According to HSE06 on r2SCAN geometries, an O atom (bonded to 1 In, 1 Ga and 2 Zn at 1.93 to 2.17 Å) in a-InGaZnO (In:Ga:Zn = 5:1:3) (pristine structure from quench run 4) (remark: such values missed their lab check; a learned potential made the glass) has an electric quadrupole coupling constant C_Q of the O-17 nucleus of 2.18 MHz.
According to HSE06 on r2SCAN geometries, an O atom (bonded to 2 In, 1 Ga and 1 Zn; 3.72 Å from the defect) at interstitial H (charge -1; as H on metal; nearest metals Zn at 1.6 Å, Zn at 1.8 Å, Ga at 3.0 Å, Zn at 3.4 Å and Zn at 3.4 Å) in a-InGaZnO₄ (cooling rate 3 K/ps) (remark: such values missed their lab check; a learned potential made the glass; usually not the lowest form at this charge; includes a lasting rearrangement of the glass; the sign means little, as η is near 1) has an electric quadrupole coupling constant C_Q of the O-17 nucleus of 3.31 MHz.
At the HSE06 on r2SCAN geometries level, an O atom (bonded to 2 In, 1 Ga and 1 Zn; 3.87 Å from the defect) at interstitial H (charge -1; as a hydroxyl; nearest metals Zn at 2.3 Å, Zn at 2.4 Å, Ga at 2.5 Å, Ga at 2.6 Å and In at 2.6 Å) in a-InGaZnO (In:Ga:Zn = 3:1:1) (remark: such values missed their lab check; a learned potential made the glass; it may ionize in a larger cell; metals trap two of the electrons, and in HSE06 such forms are almost never as stable as charge +1) shows an electric quadrupole coupling constant C_Q of the O-17 nucleus of 2.00 MHz.
At the HSE06 on r2SCAN geometries level, an O atom (bonded to 2 Ga and 1 Zn at 1.87 to 1.91 Å) in amorphous In-Ga-Zn oxide (In:Ga:Zn = 1:1:2) (defect-free, quenched sample 6) (remark: such values missed their lab check; a learned potential made the glass) shows an electric quadrupole coupling constant C_Q of the O-17 nucleus of 6.96 MHz.
According to HSE06 on r2SCAN geometries, an O atom (bonded to 3 In; 3.95 Å from the defect) at interstitial H (charge -1; as a hydroxyl; nearest metals In at 2.4 Å, In at 2.5 Å, In at 2.6 Å, Ga at 2.8 Å and In at 3.1 Å) in amorphous In-Ga-O with In:Ga = 2:1 (remark: such values missed their lab check; a learned potential made the glass; the structure isn't a minimum in HSE06; it may ionize in a larger cell; metals trap two of the electrons, and in HSE06 such forms are almost never as stable as charge +1) has an electric quadrupole coupling constant C_Q of the O-17 nucleus of 3.96 MHz.
According to r2SCAN meta-GGA, an O atom (bonded to 1 In and 2 Ga; 3.08 Å from the defect) at an O vacancy (charge 0; the missing O was bonded to 4 Ga; nearest metals Ga at 1.3 Å, Ga at 1.6 Å, Ga at 2.3 Å, Ga at 2.3 Å and Ga at 3.4 Å) in amorphous In-Ga-O with In:Ga = 1:5 (remark: such values missed their lab check; a learned potential made the glass) has an electric quadrupole coupling constant C_Q of the O-17 nucleus of 2.61 MHz and an electric field gradient asymmetry parameter of 0.53.
According to LAK on r2SCAN geometries, an O atom (bonded to 3 In at 2.10 to 2.13 Å) in a-InGaZnO (In:Ga:Zn = 10:1:1) (pristine structure from quench run 1) (remark: such values missed their lab check; a learned potential made the glass) has an electric quadrupole coupling constant C_Q of the O-17 nucleus of 5.53 MHz.
According to LAK on r2SCAN geometries, an O atom (bonded to 2 Ga at 1.76 to 1.80 Å) in a-InGaZnO (In:Ga:Zn = 1:3:6) (pristine structure from quench run 1) (remark: such values missed their lab check; a learned potential made the glass; the sign means little, as η is near 1) has an electric quadrupole coupling constant C_Q of the O-17 nucleus of -4.76 MHz.
At the LAK on r2SCAN geometries level, an O atom (bonded to 3 In and 1 Zn; 2.86 Å from the defect) at an O vacancy (charge 0; the missing O was bonded to 2 In and 2 Zn; nearest metals Zn at 1.7 Å, In at 2.0 Å, Zn at 2.3 Å, In at 2.5 Å and In at 3.2 Å) in a-InGaZnO (In:Ga:Zn = 3:1:2) (remark: such values missed their lab check; a learned potential made the glass; it may ionize in a larger cell) shows an electric quadrupole coupling constant C_Q of the O-17 nucleus of -1.56 MHz.
At the HSE06 on r2SCAN geometries level, an O atom (bonded to 3 In; 2.78 Å from the defect) at interstitial H (charge -1; as H on metal; nearest metals In at 1.8 Å, In at 2.0 Å, In at 3.1 Å, In at 3.4 Å and In at 3.4 Å) in In₂O₃ with an amorphous structure (remark: such values missed their lab check; a learned potential made the glass; usually not the lowest form at this charge; includes a lasting rearrangement of the glass) shows an electric quadrupole coupling constant C_Q of the O-17 nucleus of 5.43 MHz.
According to r2SCAN with semicore states, an O atom (bonded to 3 In and 1 Zn at 2.14 to 2.41 Å) in amorphous In-Zn oxide (In:Zn = 1:1) (defect-free, quenched sample 3) (remark: such values missed their lab check; a learned potential made the glass) has an electric quadrupole coupling constant C_Q of the O-17 nucleus of 3.85 MHz.
According to r2SCAN meta-GGA, an O atom (bonded to 3 In and 1 Ga at 1.88 to 2.31 Å) in amorphous In-Ga oxide (In:Ga = 3:1) (defect-free, quenched sample 4) (remark: such values missed their lab check; a learned potential made the glass) has an electric quadrupole coupling constant C_Q of the O-17 nucleus of 2.60 MHz and an electric field gradient asymmetry parameter of 0.08.
At the HSE06 on r2SCAN geometries level, an O atom (bonded to 3 Ga; 3.02 Å from the defect) at an O vacancy holding two H (charge +2; as one H on metal and a hydroxyl; the missing O was bonded to 3 Ga; nearest metals Ga at 1.8 Å, Ga at 1.8 Å, Ga at 2.6 Å, Ga at 3.1 Å and Ga at 3.5 Å) in Ga₂O₃ with an amorphous structure (remark: such values missed their lab check; a learned potential made the glass) shows an electric quadrupole coupling constant C_Q of the O-17 nucleus of 6.07 MHz.
At the LAK on r2SCAN geometries level, an O atom (bonded to 3 In and 1 Zn; 3.91 Å from the defect) at an O vacancy holding one H (charge -1; as H on metal; the missing O was bonded to 2 In and 1 Ga; nearest metals In at 1.7 Å, In at 1.8 Å, In at 2.1 Å, In at 3.0 Å and In at 3.6 Å) in a-InGaZnO (In:Ga:Zn = 4:1:1) (remark: such values missed their lab check; a learned potential made the glass; it may ionize in a larger cell; metals trap two of the electrons, and in HSE06 such forms are almost never as stable as charge +1) shows an electric quadrupole coupling constant C_Q of the O-17 nucleus of 2.19 MHz.
According to LAK on r2SCAN geometries, an O atom (bonded to 2 Ga and 2 Zn; 2.92 Å from the defect) at an O vacancy holding two H (charge +2; as one H on metal and a hydroxyl; the missing O was bonded to 1 In, 1 Ga and 2 Zn; nearest metals Ga at 1.7 Å, Zn at 2.1 Å, Zn at 2.3 Å, In at 2.8 Å and Ga at 3.5 Å) in a-InGaZnO (In:Ga:Zn = 1:3:2) (remark: such values missed their lab check; a learned potential made the glass) has an electric quadrupole coupling constant C_Q of the O-17 nucleus of 2.72 MHz.
According to HSE06 on r2SCAN geometries, an O atom (bonded to 3 In; 2.94 Å from the defect) at interstitial H (charge -1; as a hydroxyl; nearest metals In at 2.5 Å, In at 2.6 Å, In at 2.6 Å, In at 2.7 Å and In at 3.0 Å) in amorphous In-Zn-O with In:Zn = 5:1 (remark: such values missed their lab check; a learned potential made the glass; it may ionize in a larger cell; metals trap two of the electrons, and in HSE06 such forms are almost never as stable as charge +1; includes a lasting rearrangement of the glass) has an electric quadrupole coupling constant C_Q of the O-17 nucleus of 5.36 MHz.